{"compound": "LiNbN2", "space_group": "R-3m, No. 166", "method": "hybrid DFT (HSE06)", "calculated minimum direct energy gap [eV]": 2.28}
{"compound": "LiMn3O6", "space_group": "P2/m, No. 10", "method": "r2SCAN+U", "maximum magnetic moment on an individual atom [μB]": 3.32, "volume magnetization μ0M [T]": 0.96, "energy change from FM to the most stable non-FM ordering [meV per magnetic atom]": 1.6}